Calculated properties

Task: estimate the RPBE//r2SCAN+rVV10 result for the reaction 1/2 S2(g) → S(surface) on 4H-SiC(11-20), clean before adsorbing 3.7 S nm⁻² (in-plane supercell area: 1.07 nm2) (remark: r2SCAN+rVV10 missed its lab check on metals).
Answer: mean reaction energy (from zero up to this coverage) -1.96 eV and mean reaction energy (from 0.9 per nm² up to this coverage) -2.03 eV

Task: estimate the RPBE//r2SCAN+rVV10 result for the reaction N(surface) + 1/2 O2(g) → O(surface) + 1/2 N2(g) on initially bare ZrN(100) after replacing 4.8 N per nm² with O (in-plane supercell area: 0.84 nm2) (remark: not checked against measurements).
Answer: mean reaction energy (from zero up to this coverage) -1.76 eV

Q: What does rev-vdW-DF2//r2SCAN+rVV10 give for the reaction HBr(g) → HBr(surface, split or whole) on HBr/GaN(10-10) (3.0 molecules nm⁻² adsorbed on the clean surface) (in-plane supercell area: 0.99 nm2) (remark: not checked against measurements)?
A: The mean reaction energy (from zero up to this coverage) is -3.07 eV and the mean reaction energy (from 2.0 per nm² up to this coverage) is -2.85 eV.

Q: What does rev-vdW-DF2//r2SCAN+rVV10 give for the reaction 1/2 N2(g) → N(surface) on N/CoSi2(111) (Si-Co-Si trilayer termination) at 16.4 N nm⁻², from the clean surface (in-plane supercell area: 1.10 nm2) (remark: not checked against measurements; a rebuilt layer, which a real surface needn't reach; r2SCAN+rVV10's magnetism here may be an artefact)?
A: The mean reaction energy (from zero up to this coverage) is -1.24 eV and the mean reaction energy (from 12.8 per nm² up to this coverage) is -1.18 eV.